low-density amorphous InGaZnO4 (5.24 g/cm³), Zn atom (bonded to 4 O; 3.60 Å from the defect) at an O vacancy holding one H (charge -1; as H on metal; the missing O was bonded to 2 Ga and 1 Zn; nearest metals Ga at 1.8 Å, Zn at 2.0 Å, Ga at 2.8 Å, Zn at 3.1 Å and Zn at 3.6 Å) by r2SCAN (remark: not checked against measurements; a learned potential made the glass; it may ionize in a larger cell; metals trap two of the electrons, and in HSE06 such forms are almost never as stable as charge +1; without the cell's charged background, about 0.2 eV higher per unit of positive charge; with the core hole its sign may differ) -> initial-state Zn 1s binding-energy shift (relative to its element's mean in the defect-free film) 0.08 eV, initial-state Zn 1s binding-energy shift (relative to the same atom without the defect) 0.12 eV